compound, space group, case, theory, remark, result
ceria (CeO2), Fm-3m, Nb on Ce's site, r2SCAN, this charge state isn't settled, Bader charge of the Nb atom in charge state +2 2.84 e
hafnium(IV) oxide, Pca2₁, Nb-on-Hf substitution, r2SCAN, this charge state isn't settled, Bader charge of the Nb atom in charge state -3 1.43 e